Calculations on Sn₄NiIr [P4/mmm] with MACE-MPA-0 (machine-learned potential) yield an enthalpy of formation of -0.23 eV per atom. With DFT (r2SCAN), we obtain for the (001) surface of Ti2Nb [I4/mmm] (8.7 Å film) an average nearest-neighbor distance of 2.796 Å, a slab thickness between the outermost nuclei of 7.109 Å and a separation of the closest pair of atoms of 2.788 Å.